Calculations on the (110) surface of LiAlTe2 (I-42d) (11.2 Å film) with PET-MAD-S 1.6+D3(BJ) (machine-learned potential) yield a surface energy σ of 0.50 J m-2.
With DFT-r2SCAN, we obtain for La2Ir4CuP3 (P-4m2, #115) a DOS near EF (about ±0.4 eV) of 0.379 states/eV per atom.
Calculations on a neutral Sr interstitial (Sr_i) in SrLaSi4 (I-4m2, #119) (30-atom cell, from the pure elements) with MACE-MPA-0 (machine-learned potential) yield a ΔEf of 4.52 eV.
Calculations on a neutral Te-on-S antisite (site 1 of 2) in Pb8S4Se3Te (P-1) (32-atom cell, from the pure elements) with PET-OMat-S (machine-learned potential) yield a ΔEf of 0.47 eV.
Calculations on neutral Sn on the Pb site (SnPb) (site 2 of 2) in Pb2CdSnTe4 (P4mm, #99) (32-atom cell) with DFT-r2SCAN yield a DOS near EF (about ±0.4 eV) of 0.110 states/eV per atom.
With r2SCAN+D3(BJ), we obtain for a nanosheet of Ca2FeO3Br (P4/nmm, #129) (2 layers) (remark: not the ground state) a computed E_gap of 0.00 eV.
With r2SCAN+SOC, we obtain for a neutral missing Ti atom (VTi) in Ti3Te (Pm-3n, #223) (32-atom cell, Ti-rich) (remark: doubtful: it includes the strain energy of another functional's geometry) a ΔEf of 1.08 eV.
Calculations on a neutral missing Sc atom (VSc) (14-fold site) in MgSc4RuGa2 (R-3m, #166) (32-atom cell, from the pure elements) with DFT-r2SCAN yield a ΔEf of 2.65 eV.
Calculations on Ba2Sr2Ga12Al3In (I4mm) with PET-OMat-S (machine-learned potential) yield a GH of 23.81 GPa, an aggregate Young's modulus Y (VRH) of 61.02 GPa, a highest Gamma-point phonon wavenumber of the calculated cell of 292.4 cm⁻¹, a mixing energy relative to BaSrGa6Al2 and BaSrGa6In2 in the P4mm structure of -0.753 meV per atom, a Poisson's ratio (Voigt–Reuss–Hill average) of 0.281 and a longitudinal sound velocity vl (polycrystalline) of 3.838 km s⁻¹.
Calculations on the (110) surface of V2Pt3 (I4/mmm) (3.8 Å film) with DFT-r2SCAN (remark: doubtful) yield a DOS near EF (about ±0.2 eV) of 1.286 states/eV per atom.
With DFT-r2SCAN, we obtain for CoNiCu6 (11-20) (R3m, #160) (6.2 Å film) (remark: doubtful) a spin polarisation in the vicinity of the Fermi level of -39.48 %.
With DFT-r2SCAN, we obtain for a neutral O interstitial in RuIrO4 (Cmmm) (24-atom cell) a DOS near EF (about ±0.4 eV) of 0.495 states/eV per atom.
With DFT (LDA), we obtain for the (001) surface of RuAl2 (I4/mmm) (4.2 Å film) (remark: doubtful: it includes the strain energy of another functional's geometry) a surface energy σ of 1.89 J m-2.
With DFT-HSE06, we obtain for Sr2HfPtO6 (C2/m, #12) a computed widest band gap in the vicinity of the Fermi level of 3.552 eV and a computed energy gap between occupied and unoccupied states of 3.552 eV.
Calculations on MoCoNi2Si5 (1 0 0) (I-4m2, #119) (5.6 Å film) with DFT-HSE06 yield a DOS near EF (about ±0.2 eV) of 0.429 states/eV per atom.
With DFT-r2SCAN, we obtain for a Ti atom occupying a Mo lattice site (TiMo) (12-fold site) in Mo3Al8 (C2/m, #12) (1 in 9) a DOS near EF (about ±0.4 eV) of 0.331 states/eV per atom.
With DFT-r2SCAN, we obtain for Ti2Al (P-62m) a lattice constant a of 5.043 Å and a cell length c of 4.543 Å.
Calculations on a nanosheet of AsSe2 (C2/m, #12) (1 layer) with r2SCAN+rVV10 yield a cleavage energy of 0.32 J m-2.
With AM05, we obtain for Hf2NbMoC4 (11-20) (R3m, #160) (8.0 Å film) (remark: doubtful: it includes the strain energy of another functional's geometry) a surface energy σ of 3.36 J m-2.
Calculations on a neutral missing Fe atom (VFe) in SrRuFeGe2 (I-4m2, #119) (25-atom cell, from the pure elements) with DFT-r2SCAN yield a ΔEf of 0.74 eV.
With optB88-vdW, we obtain for PtSnTe (1 0 0) (Pca2_1, #29) (6.5 Å film) a work function φ of 4.36 eV.
Calculations on a Pd atom occupying a Ni lattice site (PdNi) in Co2NiCuAl4 (P4mm, #99) (1 in 4) with DFT-PBEsol yield a DOS near EF (about ±0.4 eV) of 0.395 states/eV per atom, a spin polarisation in the vicinity of the Fermi level of 0.15 %, a net spin magnetization integrated over the cell of 0.251 μ_B and a largest single-site spin moment (m_max) of 0.301 μ_B.
With DFT-r2SCAN, we obtain for Mn substituting for Nb in fergusonite YNbO4 (C2/c) (1 in 4) a net spin magnetization integrated over the cell of 2 μ_B and a largest single-site spin moment (m_max) of 1.604 μ_B.
Calculations on ScPtGe (0 0 1) (Pnma, #62) (3.7 Å film) with DFT-r2SCAN yield an average nearest-neighbor distance of 2.617 Å, a film thickness measured between the outermost atomic centers of 2.306 Å and a min. internuclear distance of 2.533 Å.
With DFT-r2SCAN, we obtain for BaAu2GeSn (P4/nmm, #129) a DOS near EF (about ±0.4 eV) of 0.412 states/eV per atom.
With DFT-HSE06, we obtain for MgMnBi2S4Br2 (C2/m) (remark: not the ground state) a magnetic moment of 0.50 μ_B/atom.
Calculations on a neutral Br interstitial in SrClBr (P4/nmm) (24-atom cell, from the pure elements) with DFT-r2SCAN yield a ΔEf of 1.54 eV.
Calculations on a vanadium atom occupying a Pb lattice site (site 2 of 2) in PtNiPb2O6 (R3, #146) (1 in 6) with DFT-HSE06 (remark: not the ground state) yield a DOS near EF (about ±0.4 eV) of 0.024 states/eV per atom, a spin polarisation in the vicinity of the Fermi level of -43.99 %, a net spin magnetization integrated over the cell of 5 μ_B and a largest single-site spin moment (m_max) of 1.748 μ_B.
Calculations on the (100) surface of BeZn4Se3Te2 (Imm2) (6.1 Å film) with DFT (LDA) yield a computed min. direct gap of 1.518 eV.
Calculations on Li8Ba2Bi3Sb (Pm) with DFT-PBEsol yield an average distance from Bi to its 7 nearest neighbors of 2.926 Å and an average distance from Sb to its 7 nearest neighbors of 2.893 Å.
Calculations on calcium hydride fluoride (Pmc2_1, #26) with DFT-HSE06 yield an average volume per atom of 12.3 A^3/atom.
Calculations on Sb substituting for Ti (3-fold site) in Ti3AlC2 (P63/mmc) (1 in 24) with DFT-HSE06 yield a substitution energy E_sub of 5.06 eV.